Computed values

Crystal	System	Functional	Remark	Result
rutile TiO2 with 2 Al for Ti and 1 O vacancy in 16 formula units	lowest arrangement found, (101) film at +2% biaxial strain, space group P1, the ideal rutile cell's axes	r²SCAN+rVV10	not checked against measurements; the rutile cell can't hold a distortion that may lower it; for one orientation of the dopants; undoped rutile TiO2 comes out much too soft; includes local shifts around the defects	average Ti polar off-centering along a 0.019 Å; avg. Ti polar shift ∥ b 0.024 Å; mean Ti polar displacement ⟨u_c⟩ 0.039 Å
Mg-doped anatase TiO2 with 1 Mg on the Ti sublattice and 2 H at interstitial sites per 8 f.u.	lowest arrangement found, stress-free, space group P1, the ideal anatase cell's axes a ≤ b	GGA-PBEsol	not checked against measurements; includes local shifts around the defects	average Ti polar off-centering along a 0.006 Å; avg. Ti polar shift ∥ b 0.031 Å; mean Ti polar displacement ⟨u_c⟩ 0.002 Å; ionic polarisation using formal charges 3.3 μC/cm²
perovskite (SrTiO3)_8 containing 2 substitutional Sn at Ti positions	one quasi-random cell, stress-free, space group Cmc21, pseudocubic axes a ≤ b ≤ c	DFT-LDA	not checked against measurements; omits the quantum motion that keeps real SrTiO3 non-polar; includes local shifts around the defects	average Ti polar off-centering along a 0.060 Å; avg. Ti polar shift ∥ b 0.000 Å; mean Ti polar displacement ⟨u_c⟩ 0.000 Å
periodic stack of TiO2 and HfO2 (100) layers sharing one rutile lattice	2 and 1 cation planes in turn, stress-free, space group Pnn2, the ideal rutile cell's axes	r²SCAN+rVV10	not checked against measurements; the rutile cell can't hold a distortion that may lower it; undoped rutile TiO2 comes out much too soft	average Ti polar off-centering along a 0.000 Å; avg. Ti polar shift ∥ b 0.000 Å; mean Ti polar displacement ⟨u_c⟩ 0.147 Å
anatase TiO2 with 2 Dy for Ti and 1 O vacancy in 12 formula units	lowest arrangement found, stress-free, space group P1, the ideal anatase cell's axes a ≤ b	DFT-LDA	not checked against measurements; the anatase cell is partly reconstructed; includes local shifts around the defects	average Ti polar off-centering along a 0.045 Å; avg. Ti polar shift ∥ b 0.058 Å; mean Ti polar displacement ⟨u_c⟩ 0.107 Å; ionic polarisation using formal charges 23.6 μC/cm²
rutile TiO2 with 2 Ti replaced by Nd and 1 oxygen vacancy in a supercell of 8 formula units	lowest arrangement found, stress-free, space group P1, the ideal rutile cell's axes a ≤ b	DFT-LDA	not checked against measurements; the rutile cell is partly reconstructed; undoped rutile TiO2 comes out much too soft; includes local shifts around the defects	average Ti polar off-centering along a 0.044 Å; avg. Ti polar shift ∥ b 0.030 Å; mean Ti polar displacement ⟨u_c⟩ 0.019 Å; ionic polarisation using formal charges 5.9 μC/cm²
Bi/Na-substituted SrTiO3 in the perovskite structure (1 Sr-site Bi and 1 Sr-site Na per 4 f.u.)	lowest arrangement found, stress-free, space group Pm, pseudocubic axes a ≤ b ≤ c	DFT-LDA	not checked against measurements; omits the quantum motion that keeps real SrTiO3 non-polar; includes local shifts around the defects	average Ti polar off-centering along a 0.035 Å; avg. Ti polar shift ∥ b 0.000 Å; mean Ti polar displacement ⟨u_c⟩ 0.153 Å
rutile TiO2 with 2 Ti replaced by Al and 1 oxygen vacancy in a supercell of 8 formula units	lowest arrangement found, (110) film clamped to the lattice of SnO2, space group P1, the ideal rutile cell's axes a ≤ b	DFT-LDA	not checked against measurements; undoped rutile TiO2 comes out much too soft; includes local shifts around the defects	average Ti polar off-centering along a 0.002 Å; avg. Ti polar shift ∥ b 0.027 Å; mean Ti polar displacement ⟨u_c⟩ 0.094 Å